Simulation summary

Formula; System; Functional; Remark; Thermochemical onset at 0 K [eV]
gas-phase dissociative ionization e⁻ + YCl2(OtBu) → YCl2⁺ + OtBu + 2 e⁻; -; B2GP-PLYP-D3(BJ)//ωB97X-D3(BJ); not checked against measurements; 11.83
gas-phase dissociative ionization e⁻ + Zr(NMe2)3(OSiH3) → Zr(NMe2)3⁺ + SiH3O + 2 e⁻; -; PBE0-D3(BJ)//ωB97X-D3(BJ); not checked against measurements; 10.82
gas-phase dissociative ionization e⁻ + Sc(vinyl)3 → Sc(vinyl)2⁺ + C2H3 + 2 e⁻; -; CCSD(T)//ωB97X-D3(BJ); not checked against measurements; 9.32
the gas-phase dissociative electron attachment e⁻ + Mo(NtBu)Br → Mo(NtBu)⁻ + Br; -; CCSD(T)//ωB97X-D3(BJ); "not checked against measurements; some of this molecule's thresholds have a large triples correction"; 3.57
gas-phase dissociative ionization e⁻ + W(C2Me2)(CO)5 → W(CO)5⁺ + MeC≡CMe + 2 e⁻; C2Me2: 2-butyne; ωB97M-V//ωB97X-D3(BJ); "not checked against measurements; far from the other functionals"; 9.29
gas-phase dissociative electron attachment e⁻ + Hf(NMe2)3(OSiH3) → Hf(NMe2)3 + SiH3O⁻; -; B2GP-PLYP-D3(BJ)//ωB97X-D3(BJ); not checked against measurements; 3.11
the gas-phase dissociative electron attachment e⁻ + WCl4(NH2) → WCl3(NH2)⁻ + Cl; -; CCSD(T)//ωB97X-D3(BJ); not checked against measurements; 1.33
gas-phase dissociative ionization e⁻ + Cu(OH)(iPr-amd) → Cu(OH)⁺ + iPr-amd + 2 e⁻; iPr-amd: N,N'-diisopropylacetamidinato; ωB97M-V//ωB97X-D3(BJ); not checked against measurements; 11.98
gas-phase dissociative ionization e⁻ + CrO2H(NMe2) → Cr(O)H(NMe2) + O⁺ + 2 e⁻; -; PBE0-D3(BJ)//ωB97X-D3(BJ); "not checked against measurements; the double hybrid and the other functionals disagree"; 18.71
gas-phase dissociative ionization e⁻ + CoCp(NCMe) → CoCp + MeCN⁺ + 2 e⁻; NCMe: acetonitrile; r2SCAN-D4//ωB97X-D3(BJ); "not checked against measurements; a ground state's spin is unsure"; 13.65
gas-phase ion-pair formation e⁻ + Mo(C2Me2)(CO)5 → Mo(CO)5⁻ + MeC≡CMe⁺ + e⁻; C2Me2: 2-butyne; r2SCAN-D4//ωB97X-D3(BJ); not checked against measurements; 7.97
gas-phase reaction e + TiCl3(NSi2H6) → TiCl2(NSi2H6) + Cl⁺ + 2e; -; CCSD(T)//ωB97X-D3(BJ); "not checked against measurements; some of this molecule's thresholds have a large triples correction"; 17.10
gas-phase dissociative electron attachment e⁻ + SbCl2(NEt2) → SbCl2 + NEt2⁻; -; CCSD(T)//ωB97X-D3(BJ); not checked against measurements; 1.74
gas-phase dissociative ionization e⁻ + TeH(hmds) → Te(hmds)⁺ + H + 2 e⁻; hmds: bis(trimethylsilyl)amido; B2GP-PLYP-D3(BJ)//ωB97X-D3(BJ); not checked against measurements; 9.62
neutral loss of CO on electron ionization of gaseous Fe(CO)4(PF3) (products: Fe(CO)3(PF3)⁺ + CO + 2 e⁻); -; ωB97M-V//ωB97X-D3(BJ); "not checked against measurements; far from the other functionals; the double hybrid and the other functionals disagree; a ground state's spin is unsure"; 8.50
gas-phase dissociative electron attachment e⁻ + Ru(vtms)(CO)4 → Ru(CO)4⁻ + SiMe3(vinyl); vtms: vinyltrimethylsilane; PBE0-D3(BJ)//ωB97X-D3(BJ); not checked against measurements; -0.64
the gas-phase dissociative electron attachment e⁻ + BMe2(CH2Ph) → BMe2 + CH2Ph⁻; -; ωB97M-V//ωB97X-D3(BJ); not checked against measurements; 3.11
gas-phase dissociative ionization e⁻ + Zr(NMe2)(OH)3 → Zr(OH)3 + NMe2⁺ (rearranged) + 2 e⁻; -; B2GP-PLYP-D3(BJ)//ωB97X-D3(BJ); not checked against measurements; 9.47
gas-phase ion-pair formation e⁻ + Hf(iPr)(NMe2)3 → Hf(iPr)(NMe2)2⁺ (rearranged) + NMe2⁻ + e⁻; -; ωB97M-V//ωB97X-D3(BJ); not checked against measurements; 9.08
gas-phase dissociative ionization e⁻ + Nb(tBu)F4 → Nb(tBu)F3⁺ + F + 2 e⁻; -; B2GP-PLYP-D3(BJ)//ωB97X-D3(BJ); not checked against measurements; 12.28
gas-phase dissociative ionization e⁻ + Pt(OH)(dmap) → Pt(OH) + dmap⁺ (rearranged) + 2 e⁻; dmap: 1-dimethylamino-2-propoxo; ωB97M-V//ωB97X-D3(BJ); not checked against measurements; 8.36
the gas-phase dissociative ionization e⁻ + CuCp(CO) → CuCp + CO⁺ + 2 e⁻; -; CCSD(T)//ωB97X-D3(BJ); not checked against measurements; 16.10
gas-phase dissociative ionization e⁻ + Hf(NMe2)(OEt) → Hf(OEt) + NMe2⁺ (rearranged) + 2 e⁻; -; r2SCAN-D4//ωB97X-D3(BJ); not checked against measurements; 9.59
the gas-phase ion-pair formation e⁻ + ZnMe2(SMe2) → ZnMe(SMe2)⁺ + CH3⁻ + e⁻; -; CCSD(T)//ωB97X-D3(BJ); not checked against measurements; 8.13